Simulation summary

Crystal & Method & Activation energy from the adsorbed reactant [eV] & Apparent activation energy relative to the gas-phase reactant [eV] \\
\hline
elementary step N$_2$* → 2 N* on RuAl(110) with mixed Al/Ru termination & RPBE//rev-vdW-DF2 & 2.30 & 1.78 \\